Computed values

[Cr(C$_{3}$H$_{4}$N$_{2}$)$_{2}$(H$_{2}$O)$_{4}$]³⁺ in aqueous solution (octahedral, quartet, ligand bound by 2 ring N, protonated at ring N ×2; ligand, in any protonation state: pyrazole) was studied in B3LYP-D4/C-PCM with 12 explicit outer waters, where its d$_{av}$(Cr–N_ring) equals 2.042 Å, its Cr–water bond distance (avg.) equals 1.990 Å, its number of hydrogen bonds donated to outer-sphere water molecules equals 9 and its total number of HBs accepted from the outer solvating waters equals 0.00.